Computed values

compound	space group	system	method	remark	result
MoRu3	P63/mmc	-	HISS	-	volume 13.5 Å3/atom
InAlO3	Pmn21	-	hybrid DFT (HSE06)	-	heat of formation -2.13 eV/atom
Hf2TiRh	P4/mmm	-	PET-OMat-S (machine-learned potential)	-	elastic tensor component C44 66.19 GPa; ν (Hill average) 0.341; longitudinal sound speed in the polycrystalline material 4.127 km/s; shear sound speed (polycrystalline) 2.030 km/s; θ_D from the mean sound velocity 256.7 K
InYAl4	P-3m1	-	DFT-PBEsol	-	softest optical mode frequency at q = 0 (negative if unstable) 51.27 1/cm
CaCu3B2	P6/mmm	-	DFT-PBEsol	without LO-TO splitting	maximum zone-center phonon frequency (no LO-TO splitting) 486 1/cm
CdHgO2	R-3m	-	DFT (r2SCAN)	-	heat of formation -0.85 eV/atom
GaSiO3	P-31m	+1.5% shear strain between [0001] and [11-20]	DFT (r2SCAN)	-	static dielectric constant ε_0 7.8
SrCP2	R-3m	-	DFT (LDA)	-	volume 28.8 Å3/atom
V2Rh3Ir3	P-6m2	-	DFT (r2SCAN)	-	calculated band gap 0.00 eV
KNa2TlBrCl3	Pm	+1.5% biaxial strain in the (001) plane	HSE06+BSE	-	ground-state direct-exciton binding energy 0.752 eV; energy of the first bright exciton 3.972 eV; real part of the complex refractive index at 589 nm with excitonic effects 1.985
Ca4SbAs	P4/mmm	-	PET-OMat-S (machine-learned potential)	-	heat of formation -0.84 eV/atom
Fe8Ga	I4/mmm	-	PET-OMat-S (machine-learned potential)	-	Voigt–Reuss–Hill shear modulus 70.64 GPa; polycrystalline Young's modulus (Hill) 179.4 GPa; elastic tensor component C11 189.6 GPa; elastic tensor component C12 109.3 GPa; elastic tensor component C13 96.99 GPa; elastic tensor component C33 182.8 GPa
Sc2GaAl2N5	I-4m2	on the lattice of In2GaAl2N5	hybrid DFT (HSE06)	-	calculated minimum direct band gap 3.617 eV
KTlPbI4	Cm	-	BLYP	doubtful	directionally averaged hole effective mass (harmonic mean) 0.899 m0
CrCo2	P63/mmc	-	vdW-DF2	-	heat of formation 0.17 eV/atom
HfSeH2	R3m	-	PET-OMAD-S (machine-learned potential)	-	heat of formation -0.83 eV/atom